We ran RPBE on r²SCAN+rVV10 geometries on one Sc atom on free-standing graphene with a single C vacancy whose 3 rim atoms are replaced by N (remark: the same calculation in r2SCAN+rVV10 missed its lab check; the saddle is unconfirmed; an electronic state is unsure) and found that its E$_{TS}$ − E$_{free}$ atom for penetration through the sheet is -3.28 eV and its relative energy of the pass-through transition state (zero: adatom on pristine sheet) is -2.42 eV.

We ran r²SCAN+rVV10 on Li single atom on freestanding graphene with a one-hexagon pore whose 6 edge atoms are singly passivated by H (remark: this method missed its lab check) and found that its E$_{TS}$ − E$_{free}$ atom for penetration through the sheet is -0.01 eV, its relative energy of the pass-through transition state (zero: Li atom in its bulk) is 1.61 eV and its relative energy of the pass-through transition state (zero: adatom on pristine sheet) is 1.37 eV.

When lone Ti atom on a substrate-free pristine 1T-PtSe$_{2}$ single layer is calculated with r²SCAN+rVV10 (remark: this method missed its lab check; may not be converged), the E$_{TS}$ − E$_{free}$ atom for penetration through the sheet is -3.95 eV and the relative energy of the pass-through transition state (zero: Ti atom in its bulk) is 0.93 eV.

We ran r²SCAN+rVV10 on lone Hf adatom on a suspended h-BN sheet, one layer thick, with a tetravacancy of one N and its three neighbours, its 6 edge atoms each saturated with one H (remark: this method missed its lab check) and found that its E$_{TS}$ − E$_{free}$ atom for penetration through the sheet is 0.12 eV, its relative energy of the pass-through transition state (zero: Hf atom in its bulk) is 6.81 eV and its relative energy of the pass-through transition state (zero: adatom on pristine sheet) is 0.98 eV.